DFT results

Calculations on monoclinic La₆SiC₂I₆ [C2/m, No. 12] (in the Y₆SiC₂I₆ lattice) with rev-vdW-DF2 yield a density of electronic states g(E) within roughly 0.4 eV on either side of the Fermi level of 0.532 states/eV per atom.
With DFT-r2SCAN, we obtain for trigonal Pd₂ScTe₃ [P3̄m1, No. 164] a density of electronic states g(E) within roughly 0.4 eV on either side of the Fermi level of 0.507 states/eV per atom.
Calculations on Sc5SiSe4S [C2/m] (-1% biaxial strain in the (001) plane) with DFT-r2SCAN yield a density of electronic states g(E) within roughly 0.4 eV on either side of the Fermi level of 0.234 states/eV per atom, an energy relative to the unstrained structure of 2.509 meV per atom and a half-trace of the in-plane stress tensor (compression negative) of -1.798 GPa.
Calculations on trigonal Sr₃Ag₂Zn₂P₄ [P3̄m1, No. 164] (-1.2% (101̄0) biaxial strain) with TM yield a density of electronic states g(E) within roughly 0.4 eV on either side of the Fermi level of 0.087 states/eV per atom.
With DFT-PBEsol, we obtain for alpha-Ta₃Ge (ε_biax = +3% in the (001) plane, all other strains zero) a density of electronic states g(E) within roughly 0.4 eV on either side of the Fermi level of 0.680 states/eV per atom, an energy relative to the unstrained structure of 42.92 meV per atom and a half-trace of the in-plane stress tensor (compression negative) of 12.75 GPa.
With LAK, we obtain for HfMn2Ga5 [I4/mmm] (no spin) a density of electronic states g(E) within roughly 0.4 eV on either side of the Fermi level of 0.904 states/eV per atom.
Calculations on Ni2AgCuIn8 [P422] with DFT-HSE06 yield a density of electronic states g(E) within roughly 0.4 eV on either side of the Fermi level of 0.369 states/eV per atom.
With r²SCAN+rVV10, we obtain for TiHfZrTaSe8 [Cm] (at 2 GPa) a density of electronic states g(E) within roughly 0.4 eV on either side of the Fermi level of 0.327 states/eV per atom.
With optB86b-vdW, we obtain for monoclinic Y₅HfN₆ [C2/m, No. 12] (under 15 GPa pressure) a density of electronic states g(E) within roughly 0.4 eV on either side of the Fermi level of 0.117 states/eV per atom.
With MS-B86bl, we obtain for HfCoSi [Pnma] (+1.2% biaxial strain in the (001) plane) a density of electronic states g(E) within roughly 0.4 eV on either side of the Fermi level of 0.654 states/eV per atom.
With DFT-PBEsol, we obtain for trigonal CuMoF₆ [P3, No. 143] (remark: doubtful) a density of electronic states g(E) within roughly 0.4 eV on either side of the Fermi level of 0.498 states/eV per atom, a degree of spin polarisation around E_F of 93.47 %, a largest local spin magnetic moment μ_spin of 1.726 μB and an energy difference ΔE with respect to the R3̄ ordered configuration of 87.39 meV per atom.
Calculations on hexagonal Co₁₂Cu₃Pd [P6̄m2, No. 187] with TASK yield a density of electronic states g(E) within roughly 0.4 eV on either side of the Fermi level of 0.755 states/eV per atom, a degree of spin polarisation around E_F of -68.88 % and a largest local spin magnetic moment μ_spin of 1.877 μB.